Simulation summary

compound  space group  case  functional  result
Ba₂SH₂  P3̄m1  -  r²SCAN  volume 25.9 Å^3/atom
CaCo₂SiGa  I4mm  -  r²SCAN  ΔEf -0.39 eV/atom
TiGa  Pnma  -  PBEsol  volume 15.3 Å^3/atom
CaAgSb  P63mc  -  HSE06  theoretical band gap 0.59 eV
Nb₂MoRu₄Ir  P4/mmm  -  BEEF-vdW  theoretical band gap 0.00 eV
ZnCdO2  P4/mmm  -  vdW-DF3-opt2  near-Fermi-level density of states (DOS, window half-width ≈ 0.4 eV) 0.149 states/eV per atom; mixing enthalpy with respect to Fm3̄m ZnO and Fm3̄m CdO 106.6 meV atom⁻¹
SnZnHg₄Se₄Te₂  Cm  at 4 GPa  HSE06  theoretical band gap 0.50 eV
YScPdCu  Amm2  -  rMS-RPBEl  near-Fermi-level density of states (DOS, window half-width ≈ 0.2 eV) 0.682 states/eV per atom; ⟨vF⟩ 3.824 10⁵ m/s